Calculations on the band of the Si-O stretch of OH bonded to Si (mixed with the bend of OH bonded to Si; motion of the slab's own bonds; the 3rd highest in wavenumber of 3 such; one mode per cell) at the reacting site after the step O-H* + SiPh(OMe)3 → O-SiPh(OMe)2* + MeOH on α-cristobalite SiO₂(101) with a single-silanol density of 4.9 nm⁻² (cell covering 1.6 square nanometres) with GGA-PBEsol (remark: not checked against measurements; another conformer than in r2SCAN+rVV10; the product may have lower forms; rough, from few k-points) yield an infrared band strength per cell, summed over the two in-plane axes of 95 km/mol.